First-principles data

Calculations on Nb on Zr's site next to interstitial F in monoclinic ZrO2 (P21/c) (charge -2, spin 1, about C1 symmetry, nucleus: Zr with 7 O at 2.03 to 2.30 Å, 3.39 Å from the atom with the most spin) with DD-PBE0 on HSE06 geometries (remark: hardly checked against measurements for such a metal; the isotropic part lacks core polarization) yield a ⁹¹Zr dipolar hyperfine term T (A∥ = a_iso + 2T) of 0.23 MHz.
Calculations on an extra Rh atom in amorphous GeO2 (charge 0, mean over cells' lowest sites) with HSE06 on r²SCAN geometries (remark: not checked against measurements; a learned potential made the glass) yield a solution energy relative to an isolated Rh atom of -2.57 eV.
With RPBE on r²SCAN geometries, we obtain for the point defect Ge(Ta) in B2 Ta1 (P6/mmm) (remark: not checked against measurements) a solution energy of Ge relative to bulk Ge and bulk Ta of 4.42 eV.
Calculations on the band of the rock of CH3 bonded to Si (the highest in wavenumber of 3 such; 3 modes per cell) at the reacting site after the step SiMe3(NMe2) → SiMe3* + NMe2* on bare β-Ga2O3(010) (1.4 nm² cell) with PBEsol (remark: such values missed their lab check in r2SCAN+rVV10; the product may have lower forms) yield a harmonic band position averaged over modes with intensities as weights of 819 cm-1.
Calculations on Al(CH3)2Cl(ads) → Al(CH3)2(ads) + Cl(ads) on Al-terminated NiAl(100) with optB88-vdW//rev-vdW-DF2 (remark: the same calculation in rev-vdW-DF2 missed its lab check; it probably has a faster way to split) yield a forward barrier Ea,fwd, referenced to the adsorbed reactant of 0.17 eV and an apparent activation energy relative to the gas-phase reactant of -1.84 eV.
Calculations on the gas-phase dissociation Ni(OH)(dmamp) → Ni(dmamp) + OH (dmamp: 1-dimethylamino-2-methyl-2-propoxo) with PBE0-D3(BJ)//ωB97X-D3(BJ) (remark: not checked against measurements) yield a bond dissociation energy D_0 of 4.14 eV.
With optB88-vdW//rev-vdW-DF2, we obtain for the reaction 5 AlH3(N(CH3)3)(g) + ZrBr4(g) → ZrAl3(s) + 2 AlHBr2(g) + 5 N(CH3)3(g) + 13/2 H2(g) (remark: this method missed its lab check, putting depositions too far uphill) a reaction energy (electronic) of 1.22 eV, a reaction Gibbs energy at 200 °C with all gaseous species at partial pressures of 1 bar of -3.51 eV, a reaction Gibbs energy at 300 °C with all gaseous species at partial pressures of 1 bar of -4.41 eV and a reaction Gibbs energy at 400 °C with all gaseous species at partial pressures of 1 bar of -5.33 eV.
With PBEsol, we obtain for the RP-type layered perovskite Sr5Hf4O13 (zero-stress Cmc2_1 structure, axes as in the ideal tetragonal RP cell, a ≤ b) an a-axis lattice constant of 4.078 Å, a lattice constant b of 4.078 Å, a length of lattice vector c of 37.015 Å and a formula-unit volume of 307.72 Å3.
With HSE06, we obtain for Bi substituting for Al in Al<sub>4</sub>Sb<sub>3</sub>As (P-43m) (alloy with ordered site occupancies) an E_ZPL (electron capture, initial charge +1) of 0.85 eV, a Franck–Condon shift for electron capture at charge +1 of 0.11 eV, an average phonon energy ⟨ħω⟩ for electron trapping at a defect of charge +1 of 28 meV, a Huang–Rhys factor (lower bound) for electron capture in the +1 charge state of 3.8, a classical activation energy for non-radiative electron capture by a centre of charge +1 of 1.27 eV and an emission peak energy for radiative electron capture in charge state +1 of 0.74 eV.
With transition-state theory on RPBE with PBEsol's prefactor, we obtain for one adsorbed aluminum atom at a step with a triangular microfacet (B type) on the (111) surface of rhodium (remark: the same calculation in r2SCAN+rVV10 missed its lab check on barriers) a hopping rate per path along the step edge, at its foot, at 25 °C of 6.5e+07 s⁻¹, a hopping rate per path along the step edge, at its foot, at 100 °C of 5.7e+08 s⁻¹, a hopping rate per path along the step edge, at its foot, at 250 °C of 6.7e+09 s⁻¹ and a hopping rate per path along the step edge, at its foot, at 400 °C of 2.6e+10 s⁻¹.
Calculations on a C atom (in C4H10AlO; bonded to 3 H and Al) of the adsorbed product of the step AlMe2(OiPr) → AlMe(OiPr)* + Me* on clean Ge(100)-p(2×2) with buckled dimers (surface coverage 0.78 nm⁻²) with r²SCAN ΔSCF on r²SCAN+rVV10 geometries (remark: not checked against measurements; the product may have lower forms) yield a ΔEB(C 1s) relative to gaseous Me2AlOiPr (reference C bound to 3 H and Al) of -0.99 eV, an initial-state part of the C 1s shift (relative to C bonded to 3 H and Al in gaseous AlMe2(OiPr)) of 1.06 eV and a screening contribution to the C 1s CLS vs. C bonded to 3 H and Al in gas-phase dimethylaluminum isopropoxide of -2.05 eV.
With r²SCAN ΔSCF, we obtain for an In atom (neighbours O at 2.13, 2.15, 2.16 and 2.17 Å; H at 1.86 Å; nearest metal In at 3.30 Å; 1.86 Å from the defect) at an O vacancy holding one H (charge -1; as H on metal; the missing O was bonded to 4 In; nearest metals In at 2.0 Å, In at 2.4 Å, Zn at 2.6 Å, In at 2.8 Å and In at 2.8 Å) in amorphous In-Ga-Zn oxide (In:Ga:Zn = 10:1:1) (remark: not checked against measurements; a learned potential made the glass; it may ionize in a larger cell; metals trap two of the electrons, and in HSE06 such forms are almost never as stable as charge +1; includes a lasting rearrangement of the glass; without the cell's charged background, about 0.2 eV higher per unit of positive charge) an In 3d core-level binding energy shift relative to the In average in the defect-free film of 0.41 eV.
Calculations on the reaction O-Hf(C5H5)(NMe2)2* + O → O-HfO(C5H5)(NMe2)* + NMe2 (ligand's substitution by a radical; following O-H* + HfCp(NMe2)3 → O-Hf(C5H5)(NMe2)2* + HNMe2; the grafted Hf is bonded to one O of the surface) on α-cristobalite SiO2(101) with 4.9 single silanols per nm² (1.63 nm² cell) with r²SCAN+rVV10 yield a reaction-induced change in the cell's outward surface dipole, with any gaseous byproduct removed, relative to the surface before the step of 0.49 e Å.
Calculations on an O atom (bonded to 1 Si at 1.63 Å and 2 Zr at 2.12 to 2.19 Å; 5.0 Å from the defect's centre; 0.1 Å into the amorphous ZrO2 from the interface) at an O vacancy (charge 0; 2.8 Å into the amorphous ZrO2 from the interface) in a stack of a-ZrO2-coated a-SiO2 with HSE06 ΔSCF (remark: atoms' shifts narrowly missed their lab check; one small model of the interface; includes a wider rearrangement of the stack; atoms move off their sites) yield an O 1s BE shift (reference: mean peak position inside the amorphous ZrO2, defect absent) of 0.70 eV.
With PBEsol, we obtain for thorium grain boundary diffusion in fcc iridium at the Σ9 (114)[1-10] symmetric tilt GB (remark: the same calculation in r2SCAN missed its lab check) a segregation energy relative to the most stable site in bulk Ir (negative = favourable) of -3.56 eV.
Calculations on the Al-terminated RuAl(100) surface covered by a layer of O atoms (9.8 × 10¹⁴ O atoms/cm²) with RPBE on rescaled rev-vdW-DF2 geometries (remark: the same calculation in rev-vdW-DF2 missed its lab check on pure metals; the layer reconstructs the surface, and other reconstructions may be lower) yield an average O adsorption energy referenced to gaseous H2O less H2, negative if exothermic of -0.68 eV.
Calculations on an N vacancy near the interface of a Si3N4 layer on the polar faces of Al0.25Ga0.75N (5.9 Å into the Al0.25Ga0.75N from interface 2, the N face, (000-1), of Al0.25Ga0.75N against Si3N4, total charge +1, reaction: the N vacancy + H2 → 2 H on its cations) with HSE06 + transition-state theory with a kT/h prefactor (remark: one path at one site in one model; not checked against measurements) yield a log10 of the ZPE-corrected reverse rate constant in s⁻¹ at 125 °C of -15.0 and a log10 of the ZPE-corrected reverse rate constant in s⁻¹ at 400 °C of -3.4.
Calculations on Ar migration by the interstitial mechanism in IrO2 (P42/mnm) (at the highest saddle for diffusion along [001], Ar next to 8 O and 4 Ir) with r2SCAN yield a QTAIM atomic charge q(Ar) of 0.04 e and a Bader atomic volume of argon of 12.6 Å3.
Calculations on a short-circuited Ru(0001)/wurtzite Al0.67Sc0.33N(0001)/Ru(0001) capacitor (8 cation planes thick, ordered alloy with zigzag chains of the rarer cation, hcp Ru strained to fit the film, abrupt single-domain model, with 1/3 N removed for each outermost cation at its top interface, polarized toward the top interface, planes counted from the interface that the polarization points away from) with r²SCAN+rVV10 (remark: not checked against measurements) yield a layer-averaged cation Bader charge (cation layer 7) of 2.15 e and a layer-averaged cation Bader charge (cation layer 8) of 1.73 e.
Calculations on the reaction Si3H8* → SiH3SiH2* + SiH3* on Si-terminated CoSi2(111) precovered with 2.7 Me-amd per nm² (1.49 nm² cell, Me-amd: N,N'-dimethylacetamidinate) with r²SCAN+rVV10//rev-vdW-DF2 (remark: the same calculation in rev-vdW-DF2 missed its lab check on clean surfaces' barriers; the layer has a lower arrangement that the search missed; the barrier may be too high, as the path starts above the reactants' lowest state; the layer rearranges into a higher form than its reference, and a lower one may exist; the clean surface's cell may differ in width) yield a coverage-induced shift of the transition-state energy from its clean-surface value, both relative to the gas phase of 0.42 eV.
Calculations on gaseous RuF(OH) (name: fluoro(hydroxo)ruthenium) with G0W0@ωB97X-D3(BJ)//ωB97X-D3(BJ) (remark: not checked against measurements) yield a binding energy of occupied level 1 counted down from the HOMO, degenerate levels counted once of 9.6 eV, a binding energy of occupied level 2 counted down from the HOMO, degenerate levels counted once of 9.8 eV, a binding energy of occupied level 3 counted down from the HOMO, degenerate levels counted once of 10.2 eV, a binding energy of occupied level 4 counted down from the HOMO, degenerate levels counted once of 10.8 eV, a binding energy of occupied level 5 counted down from the HOMO, degenerate levels counted once of 11.6 eV and a binding energy of occupied level 6 counted down from the HOMO, degenerate levels counted once of 11.8 eV.
With HSE06, we obtain for the point defect Zn(Sn) in rutile SnO2 (P4_2/mnm) (charge 0, spin 1, about C2v symmetry, nucleus: Sn with 6 O at 2.01 to 2.14 Å, 2.14 Å from the atom with the most spin, mean of 2 alike) (remark: a lower, rearranged state exists; the isotropic part lacks core polarization) an A(¹¹⁹Sn) principal value (smallest in magnitude) of 72.4 MHz, a ¹¹⁹Sn hyperfine A-tensor eigenvalue with the second-largest absolute value of 74.2 MHz and a largest-magnitude principal value of the ¹¹⁹Sn hyperfine tensor of 81.9 MHz.
Calculations on the reaction CoI* → Co* + I* on Co(0001) with RPBE//rev-vdW-DF2 yield a forward barrier Ea,fwd, referenced to the adsorbed reactant of 0.08 eV.
With ωB97M-V/SMD//B3LYP-D4, we obtain for the first intermediate in the aqueous cleavage of the Si-N bond of Si(NH2)2(OH)-NHSiH3 (a cluster model of silicon nitride) by HF (no further explicit waters, etchant at 1 mol/L, associative path; at this point: adduct) a Si–N(leaving group) Wiberg bond index of 0.73, a q_IAO(central Si) of 1.81 e, an IAO charge q(N) of the leaving atom of -1.20 e and a WBI of the newly formed Si–F bond of 0.47.